HSE gives boron-doped wurtzite AlN (2.08% of cation sites) (stress-free, one quasi-random Al47BN48 cell, single domain) (remark: not checked against measurements) a stiffness coefficient C11 of 411 GPa, a stiffness coefficient C12 of 142 GPa, a stiffness coefficient C13 of 111 GPa, a stiffness coefficient C33 of 385 GPa and a stiffness coefficient C44 of 124 GPa.
r2SCAN+rVV10 predicts that (Mg, Si)-codoped w-AlN with Mg on 12.5% and Si on 12.5% of cation sites (stress-free, one quasi-random Al36Mg6Si6N48 cell, single domain) (remark: not checked against measurements) has a stiffness coefficient C11 of 381 GPa, a stiffness coefficient C12 of 135 GPa, a stiffness coefficient C13 of 106 GPa, a stiffness coefficient C33 of 353 GPa and a stiffness coefficient C44 of 115 GPa.
r²SCAN predicts that wurtzite GaN with Zn on 4.17% of the cation sites and Hf on 4.17% of the cation sites (stress-free, one quasi-random Ga44Zn2Hf2N48 cell, single domain) (remark: not checked against measurements) has a stiffness coefficient C11 of 343 GPa, a stiffness coefficient C12 of 133 GPa, a stiffness coefficient C13 of 101 GPa, a stiffness coefficient C33 of 369 GPa and a stiffness coefficient C44 of 92 GPa.
LDA predicts that polar orthorhombic (Pca21) ZrO2 with Al on 6.25% of the cation sites and Ta on 6.25% of the cation sites ((001) film at 0% biaxial strain, one quasi-random Zr28Al2Ta2O64 cell, single domain, axis 1 the long one and 3 along the polarization as counted from fluorite) (remark: not checked against measurements) has a stiffness coefficient C11 of 369 GPa, a stiffness coefficient C22 of 386 GPa, a stiffness coefficient C33 of 382 GPa, a stiffness coefficient C23 of 134 GPa, a stiffness coefficient C13 of 118 GPa and a stiffness coefficient C12 of 147 GPa.
r2SCAN+rVV10 predicts that scandium-doped wurtzite GaN (25% of cation sites) ((0001) film at -1% biaxial strain, one quasi-random Ga36Sc12N48 cell, single domain) (remark: not checked against measurements) has a stiffness coefficient C11 of 312 GPa, a stiffness coefficient C12 of 152 GPa, a stiffness coefficient C13 of 125 GPa, a stiffness coefficient C33 of 292 GPa and a stiffness coefficient C44 of 77 GPa.
HSE predicts that (Mg, Ge)-codoped w-GaN with Mg on 4.17% and Ge on 4.17% of cation sites (stress-free, one quasi-random Ga44Mg2Ge2N48 cell, single domain) (remark: not checked against measurements) has a stiffness coefficient C11 of 360 GPa, a stiffness coefficient C12 of 131 GPa, a stiffness coefficient C13 of 96 GPa, a stiffness coefficient C33 of 390 GPa and a stiffness coefficient C44 of 98 GPa.
r²SCAN gives polar orthorhombic (Pca21) ZrO2 with Er on 6.25% of the cation sites and compensating vacancies on 1.56% of the O sites ((001) film at 0% biaxial strain, one quasi-random Zr30Er2O63 cell, single domain, axis 1 the long one and 3 along the polarization as counted from fluorite) (remark: not checked against measurements) a stiffness coefficient C11 of 339 GPa, a stiffness coefficient C22 of 374 GPa, a stiffness coefficient C33 of 373 GPa, a stiffness coefficient C23 of 125 GPa, a stiffness coefficient C13 of 105 GPa and a stiffness coefficient C12 of 135 GPa.
GGA-PBEsol gives lutetium-doped wurtzite Al0.67Sc0.33N (4.17% of cation sites) (stress-free, one quasi-random Al30Sc16Lu2N48 cell, single domain) (remark: not checked against measurements) a stiffness coefficient C11 of 286 GPa, a stiffness coefficient C12 of 150 GPa, a stiffness coefficient C13 of 133 GPa, a stiffness coefficient C33 of 170 GPa and a stiffness coefficient C44 of 98 GPa.
r2SCAN+rVV10 predicts that (B, Gd)-codoped w-AlN with B on 12.5% and Gd on 12.5% of cation sites (stress-free, one quasi-random Al36B6Gd6N48 cell, single domain) (remark: not checked against measurements) has a stiffness coefficient C11 of 288 GPa, a stiffness coefficient C12 of 126 GPa, a stiffness coefficient C13 of 121 GPa, a stiffness coefficient C33 of 289 GPa and a stiffness coefficient C44 of 84 GPa.
r2SCAN+rVV10 predicts that (Mg, Hf)-codoped w-GaN with Mg on 16.7% and Hf on 16.7% of cation sites (stress-free, one quasi-random Ga32Mg8Hf8N48 cell, single domain) (remark: not checked against measurements) has a stiffness coefficient C11 of 288 GPa, a stiffness coefficient C12 of 133 GPa, a stiffness coefficient C13 of 113 GPa, a stiffness coefficient C33 of 253 GPa and a stiffness coefficient C44 of 79 GPa.
r2SCAN+rVV10 predicts that polar orthorhombic (Pca21) ZrO2 with Gd on 12.5% of the cation sites and compensating vacancies on 3.12% of the O sites ((111) film at +2% biaxial strain, one quasi-random Zr28Gd4O62 cell, single domain, axis 1 the long one and 3 along the polarization as counted from fluorite) (remark: not checked against measurements; the polar phase is strongly distorted; a more distorted form of the stress-free polar phase is lower) has a stiffness coefficient C11 of 265 GPa, a stiffness coefficient C22 of 340 GPa, a stiffness coefficient C33 of 356 GPa, a stiffness coefficient C23 of 117 GPa, a stiffness coefficient C13 of 81 GPa and a stiffness coefficient C12 of 102 GPa.
r2SCAN+rVV10 predicts that Ti-doped polar orthorhombic HfO2 (Pca2₁) with Ti on 12.5% of cation sites ((111) film at -2% biaxial strain, one quasi-random Hf28Ti4O64 cell, single domain, axis 1 the long one and 3 along the polarization as counted from fluorite) (remark: not checked against measurements) has a stiffness coefficient C11 of 444 GPa, a stiffness coefficient C22 of 427 GPa, a stiffness coefficient C33 of 404 GPa, a stiffness coefficient C23 of 141 GPa, a stiffness coefficient C13 of 132 GPa and a stiffness coefficient C12 of 179 GPa.
r2SCAN+rVV10 gives polar orthorhombic HfO2 whose cation sites are 6.25% La and 3.12% Si, with 1.56% of the O sites vacant to compensate (stress-free, one quasi-random Hf29La2SiO63 cell, single domain, axis 1 the long one and 3 along the polarization as counted from fluorite) (remark: not checked against measurements; a more distorted form of the stress-free polar phase is lower) a stiffness coefficient C11 of 341 GPa, a stiffness coefficient C22 of 380 GPa, a stiffness coefficient C33 of 379 GPa, a stiffness coefficient C23 of 135 GPa, a stiffness coefficient C13 of 120 GPa and a stiffness coefficient C12 of 141 GPa.
r²SCAN gives polar orthorhombic (Pca21) HfO2 with La on 6.25% of the cation sites and compensating vacancies on 1.56% of the O sites ((001) film at -1% biaxial strain, one quasi-random Hf30La2O63 cell, single domain, axis 1 the long one and 3 along the polarization as counted from fluorite) (remark: not checked against measurements) a stiffness coefficient C11 of 388 GPa, a stiffness coefficient C22 of 380 GPa, a stiffness coefficient C33 of 396 GPa, a stiffness coefficient C23 of 136 GPa, a stiffness coefficient C13 of 121 GPa and a stiffness coefficient C12 of 157 GPa.
r2SCAN+rVV10 gives Ce-doped polar orthorhombic ZrO2 (Pca2₁) with Ce on 12.5% of cation sites ((111) film at -2% biaxial strain, one quasi-random Zr28Ce4O64 cell, single domain, axis 1 the long one and 3 along the polarization as counted from fluorite) (remark: not checked against measurements) a stiffness coefficient C11 of 387 GPa, a stiffness coefficient C22 of 390 GPa, a stiffness coefficient C33 of 374 GPa, a stiffness coefficient C23 of 140 GPa, a stiffness coefficient C13 of 138 GPa and a stiffness coefficient C12 of 167 GPa.
r²SCAN predicts that polar orthorhombic (Pca21) Hf0.5Zr0.5O2 ((001) film at 0% biaxial strain, one quasi-random Hf16Zr16O64 cell, single domain, axis 1 the long one and 3 along the polarization as counted from fluorite) (remark: not checked against measurements) has a stiffness coefficient C11 of 374 GPa, a stiffness coefficient C22 of 403 GPa, a stiffness coefficient C33 of 395 GPa, a stiffness coefficient C23 of 130 GPa, a stiffness coefficient C13 of 108 GPa and a stiffness coefficient C12 of 143 GPa.
r2SCAN+rVV10 gives polar orthorhombic (Pca21) HfO2 with Tb on 12.5% of the cation sites and compensating vacancies on 3.12% of the O sites (stress-free, one quasi-random Hf28Tb4O62 cell, single domain, axis 1 the long one and 3 along the polarization as counted from fluorite) (remark: not checked against measurements) a stiffness coefficient C11 of 342 GPa, a stiffness coefficient C22 of 383 GPa, a stiffness coefficient C33 of 386 GPa, a stiffness coefficient C23 of 134 GPa, a stiffness coefficient C13 of 116 GPa and a stiffness coefficient C12 of 150 GPa.
LDA gives Ce-doped polar orthorhombic Hf0.5Zr0.5O2 (Pca2₁) with Ce on 25% of cation sites (stress-free, one quasi-random Hf12Zr12Ce8O64 cell, single domain, axis 1 the long one and 3 along the polarization as counted from fluorite) (remark: not checked against measurements; the polar phase is strongly distorted) a stiffness coefficient C11 of 346 GPa, a stiffness coefficient C22 of 403 GPa, a stiffness coefficient C33 of 405 GPa, a stiffness coefficient C23 of 160 GPa, a stiffness coefficient C13 of 141 GPa and a stiffness coefficient C12 of 152 GPa.
r2SCAN+rVV10 predicts that polar orthorhombic (Pca21) HfO2 with Sr on 3.12% of the cation sites and compensating vacancies on 1.56% of the O sites ((111) film at +1% biaxial strain, one quasi-random Hf31SrO63 cell, single domain, axis 1 the long one and 3 along the polarization as counted from fluorite) (remark: not checked against measurements) has a stiffness coefficient C11 of 357 GPa, a stiffness coefficient C22 of 383 GPa, a stiffness coefficient C33 of 382 GPa, a stiffness coefficient C23 of 121 GPa, a stiffness coefficient C13 of 103 GPa and a stiffness coefficient C12 of 133 GPa.
GGA-PBEsol gives wurtzite GaN with Er on 16.7% of the cation sites (stress-free, one quasi-random Ga40Er8N48 cell, single domain) (remark: not checked against measurements) a stiffness coefficient C11 of 279 GPa, a stiffness coefficient C12 of 127 GPa, a stiffness coefficient C13 of 110 GPa, a stiffness coefficient C33 of 273 GPa and a stiffness coefficient C44 of 74 GPa.
LDA gives polar orthorhombic (Pca21) ZrO2 with Lu on 6.25% of the cation sites and compensating vacancies on 1.56% of the O sites (stress-free, one quasi-random Zr30Lu2O63 cell, single domain, axis 1 the long one and 3 along the polarization as counted from fluorite) (remark: not checked against measurements) a stiffness coefficient C11 of 384 GPa, a stiffness coefficient C22 of 384 GPa, a stiffness coefficient C33 of 375 GPa, a stiffness coefficient C23 of 134 GPa, a stiffness coefficient C13 of 131 GPa and a stiffness coefficient C12 of 164 GPa.
GGA-PBEsol gives polar orthorhombic (Pca21) Hf0.5Zr0.5O2 with Al on 6.25% of the cation sites and Ta on 6.25% of the cation sites ((001) film at -2% biaxial strain, one quasi-random Hf14Zr14Al2Ta2O64 cell, single domain, axis 1 the long one and 3 along the polarization as counted from fluorite) (remark: not checked against measurements) a stiffness coefficient C11 of 423 GPa, a stiffness coefficient C22 of 386 GPa, a stiffness coefficient C33 of 393 GPa, a stiffness coefficient C23 of 148 GPa, a stiffness coefficient C13 of 131 GPa and a stiffness coefficient C12 of 184 GPa.
LDA gives wurtzite GaN with Gd on 33.3% of the cation sites ((0001) film at +1% biaxial strain, one quasi-random Ga32Gd16N48 cell, single domain) (remark: not checked against measurements) a stiffness coefficient C11 of 225 GPa, a stiffness coefficient C12 of 122 GPa, a stiffness coefficient C13 of 116 GPa, a stiffness coefficient C33 of 215 GPa and a stiffness coefficient C44 of 62 GPa.
r2SCAN+rVV10 predicts that polar orthorhombic (Pca21) Hf0.5Zr0.5O2 with Mg on 3.12% of the cation sites and compensating vacancies on 1.56% of the O sites ((001) film at 0% biaxial strain, one quasi-random Zr16Hf15MgO63 cell, single domain, axis 1 the long one and 3 along the polarization as counted from fluorite) (remark: not checked against measurements) has a stiffness coefficient C11 of 374 GPa, a stiffness coefficient C22 of 390 GPa, a stiffness coefficient C33 of 390 GPa, a stiffness coefficient C23 of 129 GPa, a stiffness coefficient C13 of 113 GPa and a stiffness coefficient C12 of 146 GPa.
r²SCAN predicts that (Mg, Hf)-codoped w-AlN with Mg on 8.33% and Hf on 8.33% of cation sites (stress-free, one quasi-random Al40Mg4Hf4N48 cell, single domain) (remark: not checked against measurements) has a stiffness coefficient C11 of 356 GPa, a stiffness coefficient C12 of 139 GPa, a stiffness coefficient C13 of 114 GPa, a stiffness coefficient C33 of 305 GPa and a stiffness coefficient C44 of 110 GPa.
GGA-PBEsol gives Pca2₁ HfO2 with an uncompensated oxygen-vacancy concentration of 1.56% of the O sublattice ((111) film at 0% biaxial strain, Hf32O63 cell, single domain, axis 1 the long one and 3 along the polarization as counted from fluorite) (remark: not checked against measurements) a stiffness coefficient C11 of 392 GPa, a stiffness coefficient C22 of 392 GPa, a stiffness coefficient C33 of 375 GPa, a stiffness coefficient C23 of 128 GPa, a stiffness coefficient C13 of 119 GPa and a stiffness coefficient C12 of 155 GPa.
GGA-PBEsol gives polar orthorhombic (Pca21) ZrO2 with Zn on 3.12% of the cation sites and compensating vacancies on 1.56% of the O sites ((111) film at +2% biaxial strain, one quasi-random Zr31ZnO63 cell, single domain, axis 1 the long one and 3 along the polarization as counted from fluorite) (remark: not checked against measurements) a stiffness coefficient C11 of 264 GPa, a stiffness coefficient C22 of 343 GPa, a stiffness coefficient C33 of 349 GPa, a stiffness coefficient C23 of 112 GPa, a stiffness coefficient C13 of 77 GPa and a stiffness coefficient C12 of 96 GPa.
HSE gives polar orthorhombic ZrO2 whose cation sites are 12.5% Y and 6.25% Ge, with 3.12% of the O sites vacant to compensate (stress-free, one quasi-random Zr26Y4Ge2O62 cell, single domain, axis 1 the long one and 3 along the polarization as counted from fluorite) (remark: not checked against measurements; the polar phase is strongly distorted) a stiffness coefficient C11 of 292 GPa, a stiffness coefficient C22 of 367 GPa, a stiffness coefficient C33 of 360 GPa, a stiffness coefficient C23 of 117 GPa, a stiffness coefficient C13 of 89 GPa and a stiffness coefficient C12 of 112 GPa.
LDA gives polar orthorhombic (Pca21) Hf0.5Zr0.5O2 with La on 6.25% of the cation sites and compensating vacancies on 1.56% of the O sites ((001) film at -2% biaxial strain, one quasi-random Hf15Zr15La2O63 cell, single domain, axis 1 the long one and 3 along the polarization as counted from fluorite) (remark: not checked against measurements) a stiffness coefficient C11 of 425 GPa, a stiffness coefficient C22 of 365 GPa, a stiffness coefficient C33 of 399 GPa, a stiffness coefficient C23 of 147 GPa, a stiffness coefficient C13 of 151 GPa and a stiffness coefficient C12 of 189 GPa.
r²SCAN gives Si-doped polar orthorhombic Hf0.5Zr0.5O2 (Pca2₁) with Si on 6.25% of cation sites ((111) film at 0% biaxial strain, one quasi-random Hf15Zr15Si2O64 cell, single domain, axis 1 the long one and 3 along the polarization as counted from fluorite) (remark: not checked against measurements) a stiffness coefficient C11 of 276 GPa, a stiffness coefficient C22 of 371 GPa, a stiffness coefficient C33 of 376 GPa, a stiffness coefficient C23 of 125 GPa, a stiffness coefficient C13 of 77 GPa and a stiffness coefficient C12 of 106 GPa.
LDA gives polar orthorhombic (Pca21) Hf0.5Zr0.5O2 with Be on 3.12% of the cation sites and compensating vacancies on 1.56% of the O sites ((111) film at -2% biaxial strain, one quasi-random Zr16Hf15BeO63 cell, single domain, axis 1 the long one and 3 along the polarization as counted from fluorite) (remark: not checked against measurements) a stiffness coefficient C11 of 423 GPa, a stiffness coefficient C22 of 401 GPa, a stiffness coefficient C33 of 378 GPa, a stiffness coefficient C23 of 143 GPa, a stiffness coefficient C13 of 145 GPa and a stiffness coefficient C12 of 181 GPa.
LDA gives wurtzite GaN with In on 16.7% of the cation sites ((0001) film at -3% biaxial strain, one quasi-random Ga40In8N48 cell, single domain) (remark: not checked against measurements) a stiffness coefficient C11 of 377 GPa, a stiffness coefficient C12 of 176 GPa, a stiffness coefficient C13 of 118 GPa, a stiffness coefficient C33 of 435 GPa and a stiffness coefficient C44 of 79 GPa.